Simulation summary

N12-SX gives a (010) surface slab of HCdOF (about 11 Å thick, orientation given in the ordered crystal's axes, with bromine in place of the outermost fluorine) an E_vac − E_CBM of 4.36 eV.
optB88-vdW predicts that Ni substituting for Pd in SrPdIn4 [P21/m] (1 in 4) (remark: doubtful: it includes the strain energy of another functional's geometry) has a substitution energy of 0.91 eV.
PBEsol predicts that P_Te (next to 1 Ag and 3 Pt) in Pt3Ag3Te8 [R-3m] (1/16 substitution) has a N(E) within ~0.4 eV of EF of 0.515 states/eV per atom.
r²SCAN+D3(BJ)-ATM gives MgCdSeTe [R3m] (remark: doubtful: it includes the strain energy of another functional's geometry) a formation energy of -0.94 eV per atom.
r2SCAN predicts that neutral V_Se in Pd2AgSe4 [Fd-3m] (supercell of 56 atoms) has an avg. 1NN radial relaxation around the defect (+ outward, − inward) of -0.543 Å and a maximum host-atom displacement of 2.024 Å.
HSE06 predicts that Zr substituting for V (site 3 of 5) in V9Mo2 [C2/m] (11.1% Zr) has a N(E) within ~0.4 eV of EF of 0.899 states/eV per atom.
SevenNet-0 (machine-learned potential) gives Nb substituting for Hf in ScHfRuCo [P4mm] (1 in 8) a substitution energy of 0.51 eV.
rVV10 predicts that an atomically thin sheet of tin(II) sulfide [Cmc21] (5 monolayers) has an E_vac − E_CBM of 3.67 eV. When SnS (Pnma) is measured, the electron affinity is 3.65 eV (single crystal, 300 K, XPS and IPES).
MS-PBEl gives MgHfPt14 [P4/mmm] a N(E) within ~0.4 eV of EF of 1.059 states/eV per atom.
HSE06 predicts that Ti4InBiN2 [P-6m2] has a calculated electronic band gap of 0.00 eV.
MACE-MPA-0 (machine-learned potential) predicts that Pb_In in pyrochlore indium pyrosilicate (1/8 substitution) has a substitution energy of 2.50 eV.
PBEsol predicts that a (001) surface slab of yttrium monosulphide (thickness ~11 Å, Lu replacing the outermost Y atoms) has a N(E) within ~0.2 eV of EF of 0.529 states/eV per atom.